Calculated properties

crystal; space group; case; method; mean initial-state EB(N 1s) [eV]; range of initial-state N 1s binding energies across sites [eV]
CdSiN₂; #33; element: N; r2SCAN, initial state alone; 394.54; 0.16